DFT results

compound, symmetry, functional, strongest infrared line [cm-1], strongest infrared line's intensity [km/mol], total infrared intensity [km/mol], highest polar longitudinal frequency [cm-1]
FeV2O4, I41/a, r2SCAN+U and HSE06, 425, 2102, 6037, 705
Y2CoF8, No. 12, r2SCAN+U and HSE06, 377, 705, 3280, 653
RbAsO2, Pbcm, r²SCAN, 487, 543, 1876, 856
TlDyS2, R-3m, r2SCAN+rVV10 and r2SCAN, 178, 1267, 1941, 291
TlGeI3, No. 62, r2SCAN+rVV10 and r2SCAN, 44, 445, 1049, 171
ZnMoO4, No. 13, r²SCAN, 556, 1929, 6584, 899
BaMnO3, P63cm, r2SCAN+U and HSE06, 386, 1740, 3761, 689
AgCrSe2, R3m, r2SCAN and HSE06, 235, 586, 768, 272